Task: estimate the r2SCAN meta-GGA result for Sr$_{3}$Pd$_{2}$Zn$_{4}$ (C2/m).
Answer: shear modulus 15.8 GPa, Young's modulus 42.2 GPa, Poisson ratio 0.34, density 5.65 g/cm³, hydrostatic bulk modulus 42.7 GPa and universal anisotropy index 0.64

Task: estimate the r2SCAN meta-GGA result for Sr$_{2}$CaPd (Pnma).
Answer: shear modulus 10.9 GPa, Young's modulus 28.1 GPa, Poisson ratio 0.30, density 3.63 g/cm³, hydrostatic bulk modulus 22.4 GPa and universal anisotropy index 0.93

Q: What does r2SCAN meta-GGA give for NaCuSe (P4/nmm)?
A: The shear modulus is 23.3 GPa, the Young's modulus is 59.8 GPa, the Poisson ratio is 0.28, the density is 4.90 g/cm³, the hydrostatic bulk modulus is 46.0 GPa and the universal anisotropy index is 0.53.

Task: estimate the r²SCAN+rVV10 result for TlMo3Te3 (P63/m).
Answer: shear modulus 25.1 GPa, Young's modulus 63.2 GPa, Poisson ratio 0.26, density 8.04 g/cm³, hydrostatic bulk modulus 36.4 GPa and universal anisotropy index 2.1

Q: What does r2SCAN meta-GGA give for MnIn$_{4}$SnS$_{8}$ (R3m)?
A: The shear modulus is 23.4 GPa, the Young's modulus is 62.2 GPa, the Poisson ratio is 0.33, the density is 4.58 g/cm³, the hydrostatic bulk modulus is 60.0 GPa and the universal anisotropy index is 0.53.

Q: What does r²SCAN+rVV10 give for Ba2SrLaSe4 (P2/m)?
A: The shear modulus is 28.9 GPa, the Young's modulus is 72.7 GPa, the Poisson ratio is 0.26, the density is 5.28 g/cm³, the hydrostatic bulk modulus is 50.1 GPa and the universal anisotropy index is 1.4.

Q: What does r²SCAN+U give for Tl$_{4}$Ni$_{7}$(PO$_{4}$)$_{6}$ (Cm)?
A: The shear modulus is 48.3 GPa, the Young's modulus is 125 GPa, the Poisson ratio is 0.29, the density is 5.96 g/cm³, the hydrostatic bulk modulus is 99.8 GPa and the universal anisotropy index is 0.15.

Q: What does r2SCAN meta-GGA give for La$_{2}$NiSi$_{3}$ (P6/mmm)?
A: The shear modulus is 68.9 GPa, the Young's modulus is 167 GPa, the Poisson ratio is 0.21, the density is 5.53 g/cm³, the hydrostatic bulk modulus is 94.8 GPa and the universal anisotropy index is 0.10.

Q: What does r2SCAN meta-GGA give for Hf$_{3}$NiRh$_{2}$InAl$_{2}$ (Amm2)?
A: The shear modulus is 62.5 GPa, the Young's modulus is 166 GPa, the Poisson ratio is 0.32, the density is 10.6 g/cm³, the hydrostatic bulk modulus is 157 GPa and the universal anisotropy index is 1.8.

Task: estimate the r²SCAN+rVV10 result for zirconium tribromide (ZrBr$_{3}$) (P6$_{3}$/mcm).
Answer: shear modulus 11.2 GPa, Young's modulus 27.3 GPa, Poisson ratio 0.22, density 4.49 g/cm³, hydrostatic bulk modulus 14.0 GPa and universal anisotropy index 2.1
In experiments on it, the density is 4.52 g/cm³ (hexagonal).

Task: estimate the r2SCAN meta-GGA result for VWNi6 (Pmm2).
Answer: shear modulus 99.0 GPa, Young's modulus 263 GPa, Poisson ratio 0.33, density 10.8 g/cm³, hydrostatic bulk modulus 254 GPa and universal anisotropy index 0.54

Q: What does r2SCAN meta-GGA give for Ba2Pt6GaP (R-3m)?
A: The shear modulus is 30.7 GPa, the Young's modulus is 84.9 GPa, the Poisson ratio is 0.38, the density is 12.2 g/cm³, the hydrostatic bulk modulus is 121 GPa and the universal anisotropy index is 0.50.